Calculations on La3AuGe3 (Imm2) with DFT-r2SCAN yield an electrons per atom (filled shells, Ge 4s) of 1.4, a band centre from the Fermi level (filled shells, Ge 4s) of -8.47 eV, an electrons per atom (filled shells, Ge 4p) of 2.9 and a band centre from the Fermi level (filled shells, Ge 4p) of -2.44 eV.
Calculations on BaRh2Zn (R3m) with DFT-r2SCAN yield an electrons per atom (filled shells, Ba 5p) of 6.0, a band centre from the Fermi level (filled shells, Ba 5p) of -13.70 eV, an electrons per atom (filled shells, Rh 4d) of 8.6, a band centre from the Fermi level (filled shells, Rh 4d) of -2.20 eV, an electrons per atom (filled shells, Zn 3d) of 10 and a band centre from the Fermi level (filled shells, Zn 3d) of -7.25 eV.
Calculations on tetragonal Ge2Pd2Yb (I4/mmm) with DFT-r2SCAN yield an electrons per atom (filled shells, Yb 5d) of 1.7, a band centre from the Fermi level (filled shells, Yb 5d) of -3.99 eV, an electrons per atom (filled shells, Yb 4f) of 13.7, a band centre from the Fermi level (filled shells, Yb 4f) of -0.31 eV, an electrons per atom (filled shells, Pd 4d) of 9.3 and a band centre from the Fermi level (filled shells, Pd 4d) of -3.62 eV.
With DFT-r2SCAN, we obtain for tetragonal AsBaRh2Sn (I4mm) an electrons per atom (filled shells, Ba 5p) of 6.0, a band centre from the Fermi level (filled shells, Ba 5p) of -14.34 eV, an electrons per atom (filled shells, Rh 4d) of 8.4, a band centre from the Fermi level (filled shells, Rh 4d) of -2.93 eV, an electrons per atom (filled shells, Sn 5s) of 1.6 and a band centre from the Fermi level (filled shells, Sn 5s) of -7.74 eV.
Calculations on monoclinic Mn2O4V (Cm) with r²SCAN+U yield an electrons per atom (filled shells, Mn 3d) of 5.1, a band centre from the valence band top (filled shells, Mn 3d) of -3.74 eV, an electrons per atom (filled shells, V 3d) of 3.1, a band centre from the valence band top (filled shells, V 3d) of -2.83 eV, an electrons per atom (filled shells, O 2p) of 5.1 and a band centre from the valence band top (filled shells, O 2p) of -4.71 eV.
Calculations on monoclinic NiSbSi (P21/c) with DFT-r2SCAN yield an electrons per atom (filled shells, Ni 3d) of 8.8, a band centre from the Fermi level (filled shells, Ni 3d) of -2.87 eV, an electrons per atom (filled shells, Si 3p) of 2.7, a band centre from the Fermi level (filled shells, Si 3p) of -3.83 eV, an electrons per atom (filled shells, Sb 5s) of 1.7 and a band centre from the Fermi level (filled shells, Sb 5s) of -9.56 eV.
With r²SCAN+rVV10, we obtain for C6H14Cl2CuN6O4 (P21/c) an electrons per atom (filled shells, Cu 3d) of 9.3, a band centre from the valence band top (filled shells, Cu 3d) of -2.17 eV, an electrons per atom (filled shells, C 2p) of 2.1, a band centre from the valence band top (filled shells, C 2p) of -6.47 eV, an electrons per atom (filled shells, O 2p) of 4.7 and a band centre from the valence band top (filled shells, O 2p) of -3.82 eV.
With DFT-r2SCAN, we obtain for orthorhombic Al3O20P6Rb (C2221) an electrons per atom (filled shells, O 2p) of 5.1 and a band centre from the valence band top (filled shells, O 2p) of -2.96 eV.
With DFT-r2SCAN, we obtain for hexagonal InPdZr (P63/mmc) an electrons per atom (filled shells, Zr 4d) of 3.0, a band centre from the Fermi level (filled shells, Zr 4d) of -2.07 eV, an electrons per atom (filled shells, Pd 4d) of 9.2, a band centre from the Fermi level (filled shells, Pd 4d) of -3.55 eV, an electrons per atom (filled shells, In 5s) of 1.1 and a band centre from the Fermi level (filled shells, In 5s) of -6.37 eV.
With r²SCAN+rVV10, we obtain for tetragonal LiPoTl (P4/nmm) an electrons per atom (filled shells, Tl 6s) of 1.9, a band centre from the valence band top (filled shells, Tl 6s) of -5.11 eV, an electrons per atom (filled shells, Tl 6p) of 1.2, a band centre from the valence band top (filled shells, Tl 6p) of -2.79 eV, an electrons per atom (filled shells, Po 6p) of 4.7 and a band centre from the valence band top (filled shells, Po 6p) of -1.68 eV.
With DFT-r2SCAN, we obtain for cubic GaMn2Nb (Fm-3m) an electrons per atom (filled shells, Mn 3d) of 5.6, a band centre from the Fermi level (filled shells, Mn 3d) of -2.70 eV, an electrons per atom (filled shells, Nb 4d) of 4.5, a band centre from the Fermi level (filled shells, Nb 4d) of -2.34 eV, an electrons per atom (filled shells, Ga 4s) of 1.2 and a band centre from the Fermi level (filled shells, Ga 4s) of -7.49 eV.
With r²SCAN+rVV10, we obtain for rhombohedral As2HgK2Rb2 (R-3m) an electrons per atom (filled shells, As 4s) of 1.8, a band centre from the valence band top (filled shells, As 4s) of -9.37 eV, an electrons per atom (filled shells, As 4p) of 4.6 and a band centre from the valence band top (filled shells, As 4p) of -0.86 eV.
Calculations on tetragonal Bi2CaK2Mg (P-4m2) with r²SCAN+rVV10 yield an electrons per atom (filled shells, K 3p) of 6.0, a band centre from the valence band top (filled shells, K 3p) of -14.45 eV, an electrons per atom (filled shells, Bi 6s) of 1.8, a band centre from the valence band top (filled shells, Bi 6s) of -9.50 eV, an electrons per atom (filled shells, Bi 6p) of 4.8 and a band centre from the valence band top (filled shells, Bi 6p) of -0.84 eV.
With DFT-r2SCAN, we obtain for trigonal IrNiSn2 (P-3m1) an electrons per atom (filled shells, Sn 5p) of 2.6 and a band centre from the Fermi level (filled shells, Sn 5p) of -3.54 eV.
With DFT-r2SCAN, we obtain for orthorhombic Fe3GaLa3 (Cmcm) an electrons per atom (filled shells, La 5d) of 2.4, a band centre from the Fermi level (filled shells, La 5d) of -1.72 eV, an electrons per atom (filled shells, La 4f) of 0.2, a band centre from the Fermi level (filled shells, La 4f) of -1.20 eV, an electrons per atom (filled shells, Fe 3d) of 6.7 and a band centre from the Fermi level (filled shells, Fe 3d) of -2.47 eV.
With DFT-r2SCAN, we obtain for tetragonal CuIn4 (I4/mmm) an electrons per atom (filled shells, Cu 3d) of 9.7, a band centre from the Fermi level (filled shells, Cu 3d) of -3.59 eV, an electrons per atom (filled shells, In 5s) of 1.2, a band centre from the Fermi level (filled shells, In 5s) of -5.35 eV, an electrons per atom (filled shells, In 5p) of 2.0 and a band centre from the Fermi level (filled shells, In 5p) of -3.16 eV.
Calculations on tetragonal Al3CoNi2 (P4/mmm) with DFT-r2SCAN yield an electrons per atom (filled shells, Co 3d) of 8.1, a band centre from the Fermi level (filled shells, Co 3d) of -1.98 eV, an electrons per atom (filled shells, Ni 3d) of 9.0, a band centre from the Fermi level (filled shells, Ni 3d) of -2.48 eV, an electrons per atom (filled shells, Al 3p) of 2.4 and a band centre from the Fermi level (filled shells, Al 3p) of -4.51 eV.
With DFT-r2SCAN, we obtain for tetragonal HfY4Zn5 (P4/mmm) an electrons per atom (filled shells, Y 4d) of 2.5, a band centre from the Fermi level (filled shells, Y 4d) of -1.76 eV, an electrons per atom (filled shells, Hf 5d) of 3.5, a band centre from the Fermi level (filled shells, Hf 5d) of -1.87 eV, an electrons per atom (filled shells, Zn 3d) of 9.9 and a band centre from the Fermi level (filled shells, Zn 3d) of -7.23 eV.
With DFT-r2SCAN, we obtain for tetragonal F9Sr4 (I4/mmm) an electrons per atom (filled shells, F 2p) of 5.7 and a band centre from the valence band top (filled shells, F 2p) of -1.13 eV.
With DFT-r2SCAN, we obtain for orthorhombic PdPtZn (Cmmm) an electrons per atom (filled shells, Pd 4d) of 9.4, a band centre from the Fermi level (filled shells, Pd 4d) of -2.78 eV, an electrons per atom (filled shells, Pt 5d) of 9.2, a band centre from the Fermi level (filled shells, Pt 5d) of -2.90 eV, an electrons per atom (filled shells, Zn 3d) of 10 and a band centre from the Fermi level (filled shells, Zn 3d) of -7.20 eV.
With DFT-r2SCAN, we obtain for orthorhombic Li3S4Sb (Pmn21) an electrons per atom (filled shells, Sb 5s) of 1.3, a band centre from the valence band top (filled shells, Sb 5s) of -10.04 eV, an electrons per atom (filled shells, Sb 5p) of 2.4, an electrons per atom (filled shells, S 3p) of 4.9 and a band centre from the valence band top (filled shells, S 3p) of -1.33 eV.
With r²SCAN+U+rVV10, we obtain for monoclinic Br2Co5O12Te4 (C2/c) an electrons per atom (filled shells, Co 3d) of 7.2, a band centre from the valence band top (filled shells, Co 3d) of -2.69 eV, an electrons per atom (filled shells, Te 5s) of 1.4, a band centre from the valence band top (filled shells, Te 5s) of -8.75 eV, an electrons per atom (filled shells, Te 5p) of 1.9 and a band centre from the valence band top (filled shells, Te 5p) of -4.67 eV.
Calculations on orthorhombic Al10Mn2Y (Cmcm) with DFT-r2SCAN yield an electrons per atom (filled shells, Y 4d) of 2.3, a band centre from the Fermi level (filled shells, Y 4d) of -2.58 eV, an electrons per atom (filled shells, Mn 3d) of 6.0, a band centre from the Fermi level (filled shells, Mn 3d) of -2.17 eV, an electrons per atom (filled shells, Al 3p) of 2.2 and a band centre from the Fermi level (filled shells, Al 3p) of -4.00 eV.
With DFT-r2SCAN, we obtain for NaTl2Sc3F12 (R-3m) an electrons per atom (filled shells, F 2p) of 5.6 and a band centre from the valence band top (filled shells, F 2p) of -2.23 eV.
With DFT-r2SCAN, we obtain for CdRuTeO6 (P-31c) an electrons per atom (filled shells, Te 5p) of 1.2, a band centre from the valence band top (filled shells, Te 5p) of -6.95 eV, an electrons per atom (filled shells, O 2p) of 5.0 and a band centre from the valence band top (filled shells, O 2p) of -4.29 eV.
Calculations on monoclinic BBaLiO3 (P21/c) with DFT-r2SCAN yield an electrons per atom (filled shells, Ba 5p) of 5.9, a band centre from the valence band top (filled shells, Ba 5p) of -10.69 eV, an electrons per atom (filled shells, B 2p) of 1.1, a band centre from the valence band top (filled shells, B 2p) of -3.99 eV, an electrons per atom (filled shells, O 2p) of 5.2 and a band centre from the valence band top (filled shells, O 2p) of -2.36 eV.
Calculations on cubic Pt3Yb (Pm-3m) with DFT-r2SCAN yield an electrons per atom (filled shells, Yb 5d) of 2.4, a band centre from the Fermi level (filled shells, Yb 5d) of -3.57 eV, an electrons per atom (filled shells, Yb 4f) of 13.3, a band centre from the Fermi level (filled shells, Yb 4f) of -1.01 eV, an electrons per atom (filled shells, Pt 5d) of 8.9 and a band centre from the Fermi level (filled shells, Pt 5d) of -3.02 eV.
With DFT-r2SCAN, we obtain for orthorhombic As2P2Sc5 (Cmce) an electrons per atom (filled shells, Sc 3d) of 1.9, a band centre from the Fermi level (filled shells, Sc 3d) of -2.58 eV, an electrons per atom (filled shells, As 4s) of 1.6, a band centre from the Fermi level (filled shells, As 4s) of -11.39 eV, an electrons per atom (filled shells, As 4p) of 4.1 and a band centre from the Fermi level (filled shells, As 4p) of -3.32 eV.
With DFT-r2SCAN, we obtain for hexagonal CaGe3Rh6Sb (P-6m2) an electrons per atom (filled shells, Sb 5s) of 1.4, a band centre from the Fermi level (filled shells, Sb 5s) of -10.97 eV, an electrons per atom (filled shells, Sb 5p) of 3.1 and a band centre from the Fermi level (filled shells, Sb 5p) of -5.04 eV.
With DFT-r2SCAN, we obtain for orthorhombic Ni5RhTi2 (Pbam) an electrons per atom (filled shells, Ti 3d) of 2.9, a band centre from the Fermi level (filled shells, Ti 3d) of -2.73 eV, an electrons per atom (filled shells, Ni 3d) of 8.8, a band centre from the Fermi level (filled shells, Ni 3d) of -2.05 eV, an electrons per atom (filled shells, Rh 4d) of 8.4 and a band centre from the Fermi level (filled shells, Rh 4d) of -3.19 eV.
With DFT-r2SCAN, we obtain for rhombohedral ordered ScTe0.5Se0.375S0.125 (R-3m) an electrons per atom (filled shells, Sc 3d) of 2.0, a band centre from the Fermi level (filled shells, Sc 3d) of -2.89 eV, an electrons per atom (filled shells, Te 5s) of 1.7, a band centre from the Fermi level (filled shells, Te 5s) of -12.48 eV, an electrons per atom (filled shells, Te 5p) of 4.7 and a band centre from the Fermi level (filled shells, Te 5p) of -4.06 eV.
With DFT-r2SCAN, we obtain for CoPd2Al3 (P4/mmm) an electrons per atom (filled shells, Co 3d) of 8.0, a band centre from the Fermi level (filled shells, Co 3d) of -2.01 eV, an electrons per atom (filled shells, Pd 4d) of 9.4, a band centre from the Fermi level (filled shells, Pd 4d) of -4.28 eV, an electrons per atom (filled shells, Al 3p) of 2.2 and a band centre from the Fermi level (filled shells, Al 3p) of -4.38 eV.